| Formula | Case | Functional | Remark | Activation energy of diffusion [eV] |
|---|---|---|---|---|
| one fluorine atom introduced into the amorphous W2C structure | one supercell, highest-energy transition state of the easiest percolating path, with W atoms at 2.05, 2.05 and 2.06 Å, ZPE not included | r²SCAN | not checked against measurements; a most stable site has a host atom moved to another place, and a lower one may have been missed; an unconverged hop may be higher; for H in metallic glasses such barriers are mostly above the measured ones; a learned potential made the glass | 2.87 |